Simulation summary

1. rutile SnO2 [P42/mnm], Mg on Sn's site, charge +1, spin 3/2, about Cs symmetry, nucleus: Sn with 6 O at 2.00 to 2.18 Å, 2.18 Å from the atom with the most spin, mean of 2 alike: PBEsol on HSE06 geometries (remark: a lower, rearranged state exists; the ground state is unsure; not a gapped ground state in this method; the isotropic part lacks core polarization) Fermi contact term of the ¹¹⁹Sn hyperfine interaction 68.1 MHz, anisotropic ¹¹⁹Sn hyperfine coupling constant b (A∥ = a + 2b) 1.57 MHz